La3Mn2N5 (Immm), (100) surface, 5.4 Å film; LDA (remark: not the ground state; doubtful: the cell's symmetry or starting geometry may have kept it from a lower structure); work function φ 3.58 eV
TiF (R$\bar{3}$m), atomically thin sheet, 4 layers; rVV10; work function φ 4.42 eV
(110)-oriented RhNi$_4$ surface (I4/mmm), 5.4 Å film; HSE12s (remark: doubtful: the run may have ended in a false, metastable or unconverged electronic or spin state); work function φ 4.22 eV
(101)-oriented Zr$_2$Sn surface (I4/mmm), 13.8 Å film; GAM; work function φ 3.09 eV
La2ZnIn (P4/mmm), (110) surface, 10.6 Å film; r2SCAN+SOC (remark: doubtful: the cells may differ in a second way, such as a distortion that only some of them made, so their differences needn't come from the stated change); work function φ 2.96 eV
(110)-oriented Ru$_4$Pt$_3$ surface (I4/mmm), 5.7 Å film; r²SCAN; work function φ 5.11 eV
HfZrCN (I-4m2), (100) surface, 9.2 Å film; PBEsol; work function φ 3.11 eV
(100)-oriented YRh$_2$Zn$_4$ surface (P4$_2$/mnm), 3.7 Å film; HSE06; work function φ 3.95 eV
(101)-oriented HfCuGe$_2$ surface (P4/nmm), 3.5 Å film; MS-B86bl; work function φ 4.25 eV
Ba4IrCuZn2 (P-6m2), (11-20) surface, 8.9 Å film; PBEsol; work function φ 2.64 eV
(010)-oriented Sr$_3$Au$_2$Ga$_4$ surface (C2/m), 9.0 Å film; PBEsol; work function φ 3.28 eV
(001)-oriented PoSe$_3$ surface (Im$\bar{3}$m), 17.6 Å film; SCAN+rVV10 (remark: doubtful); work function φ 5.36 eV